DFT (r2SCAN) predicts that a (101)-oriented surface of Cu2 Ge1 S1 Se2 (Imm2) has a surface energy of 0.30 J/m².

r2SCAN+U+rVV10 predicts that Na3CuF6 (R-3) has a calculated band gap of 2.57 eV.

DFT (r2SCAN) predicts that the (101) surface of IrZn4 (I4/m) has a surface energy of 1.28 J/m².

r2SCANh predicts that Ge23 O48 Sn1 (C2) has a volume of 13.7 Å³ per atom.